## hexagonal pentatitanium trisilicide [#193], vacancy-mediated Cr diffusion, substituting for Ti, as a complex with a vacant Ti site
r²SCAN results
remark: this method missed its lab check
Q at fixed vacancy concentration: 3.08 eV

## hexagonal tantalum nitride [#189], vacancy-mediated Cr diffusion, substituting for Ta, as a complex with a vacant Ta site
RPBE on r2SCAN geometries results
remark: the same calculation in r2SCAN missed its lab check; may not be converged with the cell's size
Q at fixed vacancy concentration: 3.99 eV

## cubic OsAl [#221], vacancy-mediated W diffusion, starting from W_Os + V_Os, lowest-energy pair with W moved to the Al site
optB86b-vdW on r2SCAN geometries results
remark: the same calculation in r2SCAN missed its lab check; may not be converged with the cell's size; an upper bound
Q at fixed vacancy concentration: 2.55 eV

## hexagonal Ta2AlC [#194], vacancy-mediated Hf diffusion, starting from Hf_Al + V_Al, lowest-energy pair with Hf moved to the Ta site
PBEsol on r2SCAN geometries results
remark: the same calculation in r2SCAN missed its lab check
Q at fixed vacancy concentration: 1.13 eV